Relaxed structures from a DFT study of Cu on Ga's site in Ga3AlAs4 (P-43m)

They can include metastable forms and reference structures, such as a clean host or a free molecule. Learned potentials proposed many of the starting structures, and made any amorphous part.

A periodic cell (Al6As24CuGa17, charge +3, net moment 1 μB), relaxed in DD-RSH-CAM:
48
Lattice="-5.6712 -5.6712 5.6712 -5.6712 5.6712 5.6712 -5.6712 0 -11.3425" pbc="T T T"
As -7.157 1.486 -7.063
Ga -8.456 -2.813 -5.741
Al -11.322 -0.048 -5.67
Al -5.629 0.047 -5.7
Ga -8.575 2.866 -5.625
As -9.887 -4.177 -4.284
As -7.076 -1.398 -4.307
As -9.971 1.388 -4.241
As -4.256 1.417 -4.239
Ga -8.51 -0.035 -2.889
Cu -11.351 -2.887 -2.845
Ga -14.197 -0.032 -2.809
Ga -2.839 -0.035 -2.846
Ga -5.696 2.807 -2.834
Ga -11.353 2.852 -2.841
As -9.916 -1.475 -1.409
As -4.26 -1.427 -1.427
As -12.74 1.39 -1.447
As -7.121 1.388 -1.426
As -9.938 4.278 -1.427
Ga -8.479 -2.903 0.022
Al -11.383 -0.041 -0.016
Al -5.688 -0.027 -0.027
Ga -8.519 2.821 -0.019
As -12.785 -1.41 1.426
As -7.09 -1.409 1.407
As -1.422 -1.395 1.408
As -9.924 1.386 1.383
As -4.31 1.413 1.398
As -7.093 4.234 1.411
Ga -5.665 -2.858 2.806
Ga -8.523 -0.027 2.827
Ga -2.837 0.032 2.777
Ga -11.334 2.825 2.803
Ga -14.189 0.027 2.866
Ga -5.697 2.819 2.853
As -7.099 -4.248 4.226
As -9.953 -1.414 4.249
As -4.25 -1.411 4.232
As -12.73 1.42 4.252
As -7.106 1.377 4.273
As -4.293 4.274 4.288
Ga -8.555 -2.904 5.63
Al -5.724 -5.626 5.68
Al -11.352 -0.023 5.678
Ga -8.511 2.82 5.666
As -7.133 -1.479 7.078
As -9.916 1.394 7.072

A periodic cell (Al6As24CuGa17), relaxed in DD-RSH-CAM:
48
Lattice="-5.6712 -5.6712 5.6712 -5.6712 5.6712 5.6712 -5.6712 0 -11.3425" pbc="T T T"
As -7.071 -1.365 -9.915
Ga -8.471 0.093 -8.5
As -9.877 -1.386 -7.092
As -9.956 4.285 -7.05
As -7.124 1.578 -7.04
Ga -8.417 -2.84 -5.747
Al -5.663 0.086 -5.702
Al -11.339 -5.583 -5.64
Al -11.361 -0.081 -5.644
Ga -8.595 2.846 -5.597
As -9.885 -4.097 -4.288
As -7.056 -1.391 -4.3
As -9.977 1.358 -4.218
Ga -5.716 2.826 -2.851
Cu -11.341 -2.878 -2.837
Ga -14.143 -0.083 -2.849
Ga -8.541 -0.091 -2.835
Ga -2.83 -0.012 -2.833
Ga -11.339 2.856 -2.836
As -12.704 1.36 -1.459
As -9.914 -1.57 -1.386
As -4.245 -1.426 -1.404
As -7.122 1.379 -1.431
As -9.935 4.305 -1.428
Al -11.327 -0.078 -0.025
Al -5.677 -0.002 -0.006
Ga -8.523 2.842 -0.027
Ga -8.446 -2.844 0.057
As -9.916 -4.247 1.433
As -12.8 -1.39 1.427
As -7.046 -1.411 1.446
As -9.929 1.391 1.385
As -4.279 1.423 1.403
As -7.09 4.243 1.409
Ga -8.508 0 2.834
Ga -14.202 0.09 2.827
Ga -11.327 2.84 2.818
Ga -5.622 -2.838 2.851
Ga -5.681 2.836 2.856
As -7.088 -4.244 4.242
As -9.968 -1.413 4.226
As -12.73 1.423 4.268
As -7.081 1.388 4.284
Ga -8.562 -2.841 5.614
Al -11.334 0 5.679
Ga -8.484 2.843 5.695
As -7.104 -1.57 7.068
As -9.892 1.388 7.101

A periodic cell (Al6As24CuGa17), relaxed in DD-RSH-CAM with forces of up to 0.23 eV/Å left:
48
Lattice="-5.6712 -5.6712 5.6712 -5.6712 5.6712 5.6712 -5.6712 0 -11.3425" pbc="T T T"
As -7.071 -1.39 -9.924
Ga -8.475 0.029 -8.484
As -9.924 -1.412 -7.088
As -7.098 1.447 -7.025
Al -11.314 -5.648 -5.666
Ga -8.488 -2.859 -5.697
Al -5.684 0.01 -5.666
Ga -8.53 2.828 -5.645
As -9.921 -4.199 -4.269
As -12.718 -1.448 -4.261
As -7.082 -1.43 -4.27
As -9.962 1.403 -4.251
As -4.258 1.398 -4.241
Cu -11.358 -2.852 -2.859
Ga -8.517 -0.021 -2.87
Ga -5.673 -2.834 -2.821
Ga -2.825 -0.01 -2.828
Ga -11.346 2.841 -2.832
As -15.594 -1.413 -1.416
As -4.257 -1.414 -1.408
As -12.753 1.401 -1.443
As -7.094 1.404 -1.421
As -9.937 4.278 -1.418
As -9.881 -1.393 -1.34
Ga -8.49 -2.876 0.026
Al -11.374 -0.002 0.006
Al -5.665 0.005 0.003
Ga -8.516 2.841 -0.021
As -12.777 -1.414 1.425
As -7.074 -1.415 1.422
As -9.934 1.42 1.405
As -4.245 1.416 1.411
As -7.081 4.247 1.408
Ga -11.343 -2.832 2.83
Ga -5.65 -2.847 2.845
Ga -14.205 0.028 2.806
Ga -8.511 0.004 2.828
Ga -5.659 2.833 2.835
As -9.931 -1.412 4.25
As -7.087 1.421 4.248
As -7.08 -4.259 4.258
As -12.756 1.404 4.254
Ga -8.494 -2.821 5.666
Al -11.34 -0.004 5.669
Al -5.696 -0.012 5.662
Ga -8.498 2.845 5.681
As -9.918 1.407 7.081
Ga -8.484 -0.036 8.469

A periodic cell (Al6As24CuGa17, charge +1, net moment 1 μB), relaxed in DD-RSH-CAM with forces of up to 0.16 eV/Å left:
48
Lattice="-5.6712 -5.6712 5.6712 -5.6712 5.6712 5.6712 -5.6712 0 -11.3425" pbc="T T T"
As -7.066 -1.368 -9.918
Ga -8.478 0.067 -8.518
As -9.886 -1.392 -7.093
As -7.133 1.535 -7.03
Ga -8.429 -2.831 -5.736
Al -5.638 0.068 -5.687
Al -11.341 -5.597 -5.644
Al -11.321 -0.046 -5.649
Ga -8.572 2.862 -5.598
As -9.88 -4.12 -4.274
As -7.059 -1.391 -4.296
As -12.749 -1.501 -4.239
As -9.958 1.39 -4.219
Ga -8.515 -0.051 -2.854
Cu -11.343 -2.942 -2.828
Ga -14.154 -0.045 -2.814
Ga -2.823 -0.013 -2.831
Ga -5.687 2.83 -2.826
Ga -11.332 2.868 -2.832
As -9.934 -1.502 -1.411
As -15.617 -1.387 -1.375
As -4.243 -1.421 -1.406
As -12.707 1.394 -1.448
As -7.111 1.392 -1.419
As -9.921 4.301 -1.421
Ga -8.468 -2.865 0.028
Al -11.354 -0.043 -0.011
Al -5.671 -0.003 -0.007
Ga -8.509 2.845 -0.012
As -9.912 -4.244 1.441
As -12.776 -1.394 1.441
As -7.068 -1.406 1.422
As -9.918 1.395 1.39
As -4.277 1.422 1.409
As -7.076 4.247 1.42
Ga -5.634 -2.834 2.834
Ga -8.501 0.001 2.839
Ga -14.183 0.07 2.844
Ga -11.321 2.844 2.817
Ga -5.672 2.838 2.862
As -7.074 -4.243 4.242
As -9.932 -1.407 4.26
As -12.718 1.426 4.265
As -7.078 1.392 4.289
Ga -8.524 -2.866 5.646
Al -11.329 0.001 5.688
Ga -8.485 2.844 5.691
As -9.889 1.397 7.099
